Calculated properties

diamond(100)-(2×1), with one H on each dimer atom, after replacing 7.9 H per nm² by Cl, removal of one surface atom as CCl4(g), lateral cell area of 1.01 nm² / r2SCAN+rVV10 (remark: not checked against measurements; an upper bound) / energy cost of removal at the easiest site found, with any ligands abstracted from the surface: 9.68 eV
formation of neutral [Mg(C₆H₄O₂)(H₂O)₄] and H⁺ from the [Mg(C₆H₅O₂)(H₂O)₄]⁺ cation in water, ligand, in any protonation state: catecholate / PBE0-D3(BJ)/SMD//B3LYP-D4 with no outer waters and a literature proton hydration energy (remark: the same calculation in ωB97M-V/SMD missed its lab check; the method's mean absolute error on like measurements is 4.1 log units) / acid dissociation constant (pKa) at 25 °C: 10.1
CH₂CH* dissociation to C₂H₂* + H* on the RuAl(110) surface exposing both Al and Ru / r2SCAN+rVV10//rev-vdW-DF2 (remark: the same calculation in rev-vdW-DF2 missed its lab check; the saddle is mainly another motion than the bond's breaking; the slab's lower magnetic state isn't used) / energy barrier for the surface reaction from the adsorbed initial state: 0.32 eV
amorphous InGaZnO₄ surface model (OH coverage = 6.9 nm⁻²), band of the Si-O stretch of OH bonded to Si (mixed with the Si-O stretch of O bonded to Ga and Si; one mode per cell) at the reacting site after the step O-Si(SiCl3)Cl2* + H2O → O-Si(SiCl3)Cl(OH)* + HCl (earlier: Si2Cl6 binds at O-H and loses Cl as HCl; SiCl3 = trichlorosilyl), lateral cell size 1.2 nm² / rev-vdW-DF2 (remark: such values missed their lab check in r2SCAN+rVV10; one small patch, and a learned potential made the glass; the product may have lower forms) / harmonic frequency: 898 cm⁻¹
amorphous mixed oxide of indium, gallium and zinc in the atomic proportions 2:1:3, O atom (neighbours In at 2.14 Å (which has 5 O), In at 2.24 Å (6 O), In at 2.26 Å (5 O), In at 2.30 Å (6 O)), undefected host, quenched structure no. 4, broadening width 1 eV, energies corrected to reproduce the experimental peak in ZnO / LAK with a full core hole on r2SCAN geometries (remark: such values missed their lab check; a learned potential made the glass) / oxygen K-edge XAS onset (0.25 Mb cross-section threshold): 531.42 eV / spectral centroid E_c of the oxygen K-edge absorption in the range 528 to 548 eV: 538.16 eV / O K-edge NEXAFS peak position (1st of 3): 532.9 eV / E_peak (O K-edge XAS, 2nd of 3 peaks): 537.7 eV / O K-edge absorption peak energy (3rd of 3 peaks): 546.8 eV
pristine monoclinic HfO₂(1̄11), etch step *HfCl + HCl(g) → *HfCl-Cl + H (on 1 O), where Cl is shared with Hf (HCl splitting its H-Cl bond; once the site has reacted with 1 HCl), lateral cell area of 1.31 nm² / ωB97M-V//r2SCAN+rVV10 (remark: not checked against measurements; a higher saddle may lie on the way; a lower path may exist; other bonds change too; the product isn't quite the equation's; the saddle covers only a later part of the step; the saddle covers only part of the step) / backward reaction barrier: 0.29 eV
HfB₂ (No. 191), AlB₂-type phase, stretched in the [101̄0] direction under uniaxial stress conditions / DFT (PBEsol) / tensile Cauchy stress σ at a strain of 15%: 37.2 GPa
indium gallium oxide (amorphous, 1 In per 5 Ga), Ga atom (bonded to 4 O; 2.66 Å from the defect) at an O vacancy (charge +2; the missing O was bonded to 1 In and 2 Ga; nearest metals In at 1.9 Å, Ga at 2.0 Å, Ga at 2.6 Å, Ga at 2.7 Å and In at 3.3 Å) / HSE06 on r2SCAN geometries (remark: such values missed their lab check; a learned potential made the glass; includes a lasting rearrangement of the glass) / ⁷¹Ga NMR quadrupolar coupling parameter C_Q: 12.1 MHz
CoAl (No. 221), Brᵢ, lowest-energy site, Br coordinated by 4 Co and 2 Al / r2SCAN meta-GGA (remark: run without spin, though r2SCAN would give the crystal moments) / Bader charge on Br: -1.09 e / Br Bader volume: 16.1 Å³
m-ZrO₂, Y_{Zr}–Ti_{Zr}, ground-state configuration in each charge state / DD-r2SCAN (remark: the pair may not be bound; the supercell may bias an open shell's anisotropy; not checked against measurements) / dΔE_f/dε for (001) in-plane biaxial strain (positive in tension), q = -2, ε_F = 0 at the VBM: -127 meV/% / slope of defect formation energy vs. tensile strain, uniaxial stress along [100], charge -2, Fermi level at the valence band edge: -105 meV/%
gas-phase dissociation Y(NH2)(OEt)2⁻ → Y(OEt)2⁻ + NH2 / ωB97M-V//ωB97X-D3(BJ) (remark: not checked against measurements) / energy of dissociation at 0 K: 3.58 eV
indium gallium oxide (amorphous, 3 In per 1 Ga), In atom (bonded to 5 O and 1 H; to 6 O without the defect; 2.33 Å from the defect) at an O vacancy holding one H (charge +1; as H on metal; the missing O was bonded to 2 In and 2 Ga; nearest metals Ga at 1.9 Å, In at 2.3 Å, Ga at 2.4 Å, In at 2.5 Å and Ga at 3.4 Å) / r2SCAN meta-GGA (remark: such values missed their lab check, which had only other elements; a learned potential made the glass; the structure isn't a minimum in HSE06; includes a lasting rearrangement of the glass) / ¹¹⁵In quadrupolar coupling constant C_Q: -299 MHz / EFG asymmetry parameter η: 0.41
α-Ga2O3 (R-3c) with Zr on 1.56% of the Ga sites (6.5×10²⁰ cm⁻³), periodic array of neutral dopants, at the undoped r2SCAN lattice, no spin-orbit coupling / r2SCAN meta-GGA (remark: not checked against measurements) / mean E − E_VBM of the Zr d level in the CB: 5.42 eV / minimum energy E_min of the Zr d-derived band in the CB (vs. VBM): 5.35 eV / top of the Zr d states in the conduction band, measured from the valence band maximum: 5.59 eV / fractional occupancy f of the Zr d resonance in the conduction band: 0.0 % / projection of the conduction-band Zr d level onto the Zr atom: 68 %
clean AlN(101̄0) surface, Mo atom (bonded to 6 C) of intact adsorbed Mo(CO)6, adsorbed at an areal density of 1.08/nm² / PBEsol ΔSCF on r2SCAN+rVV10 geometries (remark: its lab check passed, but had no case like this; its calibration, in a metal, may not carry over; a bond of the surface opens; less sure for a transition metal in a compound) / Mo 3d5/2 core-level binding energy (CLBE, from the surface's pre-adsorption vacuum level, aligned to one measured peak): 232.25 eV
the aqueous equilibrium [Zr(C2H4NO2)2(OH)2(H2O)] ⇌ [Zr(C2H4NO2)2(OH)3]⁻ + H⁺, ligand, in any protonation state: glycinate / DLPNO-CCSD(T)/CBS//B3LYP-D4 plus ωB97M-V/SMD solvation with no outer waters and a literature proton hydration energy (remark: the same calculation in ωB97M-V/SMD missed its lab check; the method's mean absolute error on like measurements is 4.4 log units) / acid dissociation constant (pKa) at 25 °C: 7.2
a Ge vacancy near the interface of SiO2 on Ge(001), 7.7 Å into the Ge from interface 1, at a site bonded to 4 Ge, Fermi level at the VBM of Ge, against Ge / r2SCAN meta-GGA (remark: one site in one model; not converged with the cell's size; not checked against measurements) / formation energy (q = +1): 3.46 eV / formation energy (q = 0): 3.00 eV / formation energy (q = -1): 2.83 eV / formation energy (q = -2): 2.80 eV / formation energy (q = -3): 3.32 eV